DFT results

With r2SCAN+rVV10 on rescaled rev-vdW-DF2 geometries, we obtain for substitutional F at a site 2.5 Å below the Cu(110) surface (remark: the same calculation in rev-vdW-DF2 missed its lab check on pure metals) a substitution energy (F taken from gaseous HF minus ½ H2, Cu returned to solid Cu) of 1.75 eV and a segregation energy (from the like site 3.7 Å deep, negative if this site is favored) of -0.11 eV.
Calculations on Cu replacing one Si atom in the outermost atomic layer of the Si-terminated (112) surface of tetragonal MoSi<sub>2</sub> with rev-vdW-DF2 (remark: this method missed its lab check on pure metals; metastable, as the impurity lies lower away from the site) yield a substitution energy (Cu taken from solid Cu, Si returned to solid Si) of 0.73 eV and a segregation energy (from the like site 4.4 Å deep, negative if this site is favored) of -0.96 eV.
Calculations on substitutional Sn at the Ni site 4.0 Å below the Ni/Si-terminated NiSi(111) surface (axis convention b < a < c) with rev-vdW-DF2 (remark: this method missed its lab check on pure metals; metastable, as a structure with a displaced host atom lies over 1 eV lower) yield a substitution energy (Sn taken from solid α-Sn, Ni returned to ferromagnetic solid Ni) of 3.82 eV.
Calculations on stepped Mo(321) with one Mo atom at a depth of 0.7 Å replaced by N (N moves off-site on relaxation) with RPBE on rescaled rev-vdW-DF2 geometries (remark: the same calculation in rev-vdW-DF2 missed its lab check on pure metals; metastable, as the impurity lies lower away from the site) yield a substitution energy (N taken from gaseous NH3 minus 3/2 H2, Mo returned to solid Mo) of 0.79 eV and a segregation energy (from the like site 4.0 Å deep, negative if this site is favored) of -1.92 eV.